DFT results

compound & space group & theory & remark & result \\
\hline
Ge3As4 & P-43m & LDA & - & unit-cell edge length a 5.372 Å; mass density 5.545 g/cm³; nearest-neighbor distance averaged over all atoms 2.457 Å \\
Li$_{2}$CuMn$_{3}$O$_{8}$ (lithium copper manganese oxide) & R$\bar{3}$m & r2SCAN & doubtful: it includes the strain energy of another functional's geometry & ΔH$_{f}$ -1.93 eV atom⁻¹ \\